Computed values

DFT-LDA run on ordered Sn0.25Si0.25Ge0.5 in Pm, Ga_{Si} defect (site 1 of 3), 1 out of 6 (remark: doubtful) finished: substitution energy E_sub = -0.04 eV